Computed values

At the RPBE level, ordered Hf₀.₅Zr₀.₂₅Ti₀.₂₅S₂ (P-42m, no. 111) (at 5 GPa) (remark: doubtful) shows a direction-averaged hole mass m_h (harmonic mean) of 0.956 mₑ.